First-principles data

r²SCAN+rVV10 predicts that SnSe₂ (tin(IV) selenide) (P2₁/c) (remark: doubtful: it includes the strain energy of another functional's geometry) has a formation energy from the elements of -0.4 eV/atom. As measured, SnSe2 (P-3m1) has a formation enthalpy of -121.34 kJ/mol, or -0.41919 eV/atom.
r²SCAN-L predicts that hafnium tantalum nickel silicide (Hf₂TaNiSi₄) (Pmm2) (remark: doubtful: it includes the strain energy of another functional's geometry) has a formation energy from the elements of -0.3 eV/atom.
PBEsol+D3(BJ) gives Cd3Be2S5 (Imm2) (remark: doubtful: it includes the strain energy of another functional's geometry) a formation energy from the elements of -0.8 eV/atom.
rVV10 predicts that C₁₆H₈N₂ (P1̄) (remark: doubtful: the cell isn't fully relaxed) has a formation energy from the elements of 0.0 eV/atom.
GGA-PBEsol gives Hf₃NbC₂Si₂ (P3̄m1) (P3̄m1 ordered phase, 0% dissimilar pairs) a formation energy from the elements of -0.8 eV/atom.
GGA-PBEsol gives Cs₃VO₄ (caesium orthovanadate) (Imm2) a formation energy from the elements of -2.2 eV/atom.
GGA-PBEsol predicts that gold copper antimonide (Au₂CuSb) (P4/mmm) has a formation energy from the elements of 0.1 eV/atom.
vdW-DF-cx predicts that intermetallic Ag₃Ni (P4/mmm) (remark: doubtful: it includes the strain energy of another functional's geometry) has a formation energy from the elements of 0.2 eV/atom.
RPA@r²SCAN gives intermetallic Ru₄CuAl₃ (R3̄m) a formation energy from the elements of -0.4 eV/atom.
r²SCAN+rVV10 gives intermetallic Ti₂Co₇ (C2/m) (remark: doubtful: it includes the strain energy of another functional's geometry) a formation energy from the elements of -0.2 eV/atom.
RPA@r²SCAN predicts that molybdenum zinc oxide (MoZnO₂) (R3̄m) has a formation energy from the elements of -1.3 eV/atom.
mBEEF gives intermetallic Mg₆InAl (P4/mmm) (remark: doubtful: it includes the strain energy of another functional's geometry) a formation energy from the elements of -0.1 eV/atom.
DFT-LDA gives Mg₆S₄SeTe (Cm) (remark: doubtful: it includes the strain energy of another functional's geometry) a formation energy from the elements of -1.3 eV/atom.
PET-OMat-S (machine-learned potential) gives ScTiCu (P4/nmm) a formation energy from the elements of -0.1 eV/atom.
HSE gives intermetallic WRuNi₂ (I4/mmm) (remark: doubtful: it includes the strain energy of another functional's geometry) a formation energy from the elements of 0.1 eV/atom.
r²SCAN gives zirconium titanium bismuth antimonide (Zr₂Ti₂BiSb) (I4mm) a formation energy from the elements of -0.6 eV/atom.
TM gives intermetallic HfAu₅Zn₄ (P4/mmm) (remark: doubtful: it includes the strain energy of another functional's geometry) a formation energy from the elements of -0.3 eV/atom.
GGA-PBEsol gives calcium gold cadmium germanide (CaAuCdGe₂) (I4̄m2) a formation energy from the elements of -0.4 eV/atom.
SevenNet-l3i5 (machine-learned potential) predicts that In₅AlP₄Bi₂ (P3m1) has a formation energy from the elements of -0.1 eV/atom.
DFT-LDA predicts that lithium manganese carbide (LiMn₃C) (Pm3̄m) (remark: doubtful: it includes the strain energy of another functional's geometry) has a formation energy from the elements of 0.2 eV/atom.
GGA-PBEsol predicts that intermetallic Mn₃Pd₄ (C2/m) (remark: not the ground state) has a formation energy from the elements of 0.0 eV/atom.
SevenNet-0 (machine-learned potential) gives C₁₀H₄F₂O₂Se (Pnma) (remark: doubtful: it includes the strain energy of another functional's geometry) a formation energy from the elements of -0.3 eV/atom.
MACE-MPA-0 (machine-learned potential) predicts that LaAuAg (I4mm) has a formation energy from the elements of -0.5 eV/atom.
RPA@PBEsol predicts that vanadium chromium boride (VCr₂B₄) (Immm) (remark: doubtful: it includes the strain energy of another functional's geometry) has a formation energy from the elements of -0.6 eV/atom.